monoclinic ZrO2 (P21/c), F on O's site, on the O site with 3 Zr neighbours at a mean 2.09 Å, net spin 0 μB at charge +1 and 1 μB at charge 0
functional: DD-r2SCAN + one-dimensional multiphonon theory with HSE06 coupling
remark: from an extrapolated curve; near or past the s-wave limit, so it only shows fast capture; such values missed their lab check badly, and real capture can be far faster
direct MPE electron capture cross section at 300 K (initial charge +1): 1.2e-12 cm²